First-principles data

Ru(CH<sub>2</sub>CHCH<sub>2</sub>)(CH<sub>2</sub>CCH<sub>2</sub>)* fragmentation step giving Ru(CH<sub>2</sub>CHCH<sub>2</sub>)* + CH<sub>2</sub>CCH<sub>2</sub>* on an Ru(0001) slab by RPBE//rev-vdW-DF2 (remark: this method puts whole depositions too far uphill) → reaction energy (each species adsorbed separately) -0.38 eV
scission of surface-bound SiI<sub>3</sub>CH<sub>2</sub>CHCH<sub>2</sub> into surface-bound CH<sub>2</sub>CHCH<sub>2</sub> and SiI<sub>3</sub> on the Ni/Si termination of NiSi(111) by rev-vdW-DF2 (remark: not checked against measurements) → reaction energy (each species adsorbed separately) -1.45 eV
the reaction Mo(CH2CHCH2)4* + O* → Mo(CH2CHCH2)3(CH2CHCH)* + OH* on Mo(110) by r2SCAN+rVV10//rev-vdW-DF2 (remark: this method puts whole depositions too far uphill) → reaction energy (each species adsorbed separately) -3.50 eV
AlH<sub>2</sub>Br(ads) → AlHBr(ads) + H(ads) on Al-terminated γ-TiAl(110) by RPBE//rev-vdW-DF2 (remark: this method puts whole depositions too far uphill; a bond is so stretched that an adsorbate may be little more than its pieces) → reaction energy (each species adsorbed separately) -0.30 eV
Si<sub>2</sub>H<sub>6</sub>* → 2 SiH<sub>3</sub>* on Si-terminated Mo<sub>3</sub>Si(110) by optB88-vdW//rev-vdW-DF2 (remark: not checked against measurements; an adsorbate has partly split) → reaction energy (each species adsorbed separately) -0.57 eV
dissociation of adsorbed cyclo[CH<sub>2</sub>CH<sub>2</sub>CH<sub>2</sub>CH<sub>2</sub>CH<sub>2</sub>CH<sub>2</sub>CH<sub>2</sub>CH<sub>2</sub>] into cyclo[CH<sub>2</sub>CH<sub>2</sub>CH<sub>2</sub>CH<sub>2</sub>CH<sub>2</sub>CH<sub>2</sub>CH<sub>2</sub>CH]* and H* on Rh(111) by rev-vdW-DF2 (remark: not checked against measurements) → reaction energy (each species adsorbed separately) 0.10 eV
SiH<sub>3</sub>SiHSiH<sub>3</sub>(a) → SiH<sub>3</sub>SiH(a) + SiH<sub>3</sub>(a) on the Si-terminated (111) surface of TiSi<sub>2</sub> with the C54 structure by rev-vdW-DF2 (remark: not checked against measurements) → reaction energy (each species adsorbed separately) -0.14 eV
a-Y<sub>2</sub>Si<sub>2</sub>O<sub>7</sub>, reaction Si-O + H2O → Si-OH + H-O of one molecule with one Si-O bond, at one 1.7 Å bond selected for low product energy, attacked Si coordinated by 4 O, leaving O by 2 Si and 1 Y, its other bonds at 128° and 139° to the breaking bond by PBE0-D3(BJ) on r2SCAN+rVV10 geometries (remark: the same calculation in r2SCAN+rVV10 missed its lab check on reaction energies; a learned potential made the glass; other bonds change too; the search is unsure in glasses with a metal) → reaction energy (from the free gas and the empty glass, negative if favourable) -0.96 eV
CH<sub>3</sub>C(O)<sub>2</sub>CHC(CH<sub>3</sub>)O* fragmentation step giving CH<sub>3</sub>C(CH)O* + CH<sub>3</sub>C(O)O* on an Ir(111) slab by RPBE//rev-vdW-DF2 (remark: not checked against measurements) → reaction energy (each species adsorbed separately) -1.56 eV
amorphous silicon oxycarbide with 9% C and no H (modelled as Si42C10O64), reaction Si-C + H2O → Si-OH + H-C of one molecule with one Si-C bond, mean over 3 typical bonds by r2SCAN+rVV10 (remark: this method missed its lab check on reaction energies; the glass is a bond-switching model) → reaction energy (from the free gas and the empty glass, negative if favourable) 0.58 eV
loss of one H atom from adsorbed CH<sub>2</sub>CN to the W(110) surface, leaving CHCN* and H* by RPBE//rev-vdW-DF2 (remark: not checked against measurements) → reaction energy (each species adsorbed separately) -0.13 eV
Cu2O(100) with 5.6 bridging OH per nm² (a model of copper's native oxide), carrying the product of Mo(CO)6 → Mo(CO)5* + CO, reaction Mo(CO)5* + H2 → Mo(CO)4(H2)* + CO, 1.43 nm² supercell by rev-vdW-DF2//r2SCAN+rVV10 (remark: not checked against measurements) → reaction energy (from the separated reactants to the adsorbed products) 0.90 eV, reaction energy (from the separated reactants to the separated products) 1.16 eV, desorption energy of the gaseous product 0.25 eV
pristine Ag(111) surface, etch step Cl2(g) → 2 Cl (each on 3 Ag) (Cl2 breaking its Cl-Cl bond), 1.15 nm² surface cell by r2SCAN+rVV10 (remark: not checked against measurements) → reaction energy (from the separated reactants to the product) -3.99 eV
otherwise clean Si(001)-(2×1) surface, reaction SiH2* → Si* + H2(g) (elimination from an adsorbed fragment; the group's H leaves with one of its own H atoms) bridging the two atoms of one dimer (Si and Si), 2.36 nm² surface cell by HSE06-D3(BJ)//r2SCAN+rVV10 (remark: not checked against measurements) → reaction energy (to the separated products) 1.73 eV, reaction energy (to the adsorbed products, before desorption) 1.66 eV, desorption energy of the gaseous product 0.08 eV
clean GaP(110), reaction Al (adatom) + Ga (top layer) → Al (top layer) + Ga (adatom) (an adatom's exchange into the top layer), 1.25 nm² cell by RPBE//r2SCAN+rVV10 (remark: not checked against measurements) → reaction energy -0.76 eV
clean AlN(10-10), reaction Si (adatom) + Al (top layer) → Si (top layer) + Al (adatom) (an adatom's exchange into the top layer), 1.23 nm² cell by RPBE//r2SCAN+rVV10 (remark: not checked against measurements) → reaction energy 0.15 eV